Calculated properties

We ran PET-MAD-S 1.6 (machine-learned potential) on ScPt5Si (P4/mmm) and found that its B_0 is 185 GPa. When TiNbAl4 (F-43m) (fixed LuNbAl4 cell) is calculated with PBEsol, the softest optical mode frequency at q = 0 (negative if unstable) is 88.35 cm⁻¹. We ran LDA on MgRh5 (R32) (at 12 GPa) and found that its mean density of states in a window of roughly ±0.2 eV centred on E_F is 1.289 states/eV per atom. We ran PET-MAD-S 1.6+D3(BJ) (machine-learned potential) on YLuAt6 (Amm2) and found that its Voigt–Reuss–Hill shear modulus is 6.79 GPa, its Young's modulus E in the Hill approximation is 17.07 GPa, its largest normal-mode wavenumber at the simulation cell's Brillouin-zone center is 148.6 cm⁻¹, its mixing energy relative to LuAt3 and YAt3 in the Cmcm structure is 1.835 meV atom⁻¹ and its ν_H is 0.257. When ScZrAu6 (P4/mmm) (fixed ScZrRh6 cell) is calculated with r2SCAN, the electron-phonon resistivity at 300 K is 45.6 micro-ohm cm. When TaTi2CN2 (Cm) is calculated with HSE06, the total magnetic moment per atom is 0.39 μ_B/atom. When Cu2In2Sn (P-3m1) is calculated with PBEsol, the B_0 is 71 GPa. We ran r2SCAN on TiW2C2 (Immm) and found that its lattice parameter along the a axis is 3.015 Å, its b lattice parameter is 4.283 Å, its c is 9.088 Å, its crystal density is 12.44 g/cm3 and its ⟨d_NN⟩ is 2.109 Å. We ran r2SCAN+D3(BJ) on In2Ga2SSe3 (R3m) and found that its formation energy from the elements is -0.66 eV atom⁻¹. When BeZnTe2 (Pmc21) is calculated with PET-OMAD-S+D3(BJ) (machine-learned potential), the softest optical mode frequency at q = 0 (negative if unstable) is 45.40 cm⁻¹, the direction-averaged lattice contribution to the thermal conductivity at 300 K is 20.16 W m⁻¹ K⁻¹ and the direction-averaged lattice contribution to the thermal conductivity at 300 K with every element isotopically pure is 21.41 W m⁻¹ K⁻¹. We ran LDA on Al2PAs (R3m) and found that its calculated minimum direct band gap is 2.113 eV. We ran optB88-vdW on WC-type niobium nitride (sheared by +1.2% between the [11-20] and [0001] axes) and found that its softest optical mode frequency at q = 0 (negative if unstable) is 488.9 cm⁻¹.